Computed values

Q: What does RPBE on rescaled r²SCAN geometries give for cleavage through a sheet of Rh on Al sites in the (111) plane of Al in Fm-3m (3.63 Rh per nm² or 1 per 4 primitive cells of the plane, neutral cell, cut between atomic planes 2.30 Å apart) (remark: not checked against measurements)?
A: The W_sep(with Rh) − W_sep(pure) per Rh atom for rigid cleavage is 0.36 eV, the ideal cleavage strength (rigid separation, estimated at the opening where the r2SCAN stress peaks) is 12.7 GPa and the relative change in peak traction compared with the pure crystal, estimated at the r2SCAN peak opening is 17.3 %.